DFT results

We ran rev-vdW-DF2 on NbPtS4 (P2/m, no. 10) (remark: doubtful: the cell and its end members may not have kept one structure) and found that its alloy formation enthalpy from the P-3m1 parent compounds PtS2 and NbS2 is 144.0 meV per atom.